Calculated properties

Calculations on V3Mn3Si2 [No. 155] with DFT-r2SCAN yield a bulk modulus B_0 of 87 GPa.
Calculations on Al4Sb3Te [No. 121] with DFT-r2SCAN yield an enthalpy of formation of -0.17 eV atom⁻¹.
With DFT-r2SCAN, we obtain for Ba4CoOs2O12(0001) surface [No. 166] a surface energy per unit area of 0.47 J/m2.
Calculations on Y3AlC3 [No. 62] with DFT-r2SCAN yield a bulk modulus B_0 of 117 GPa.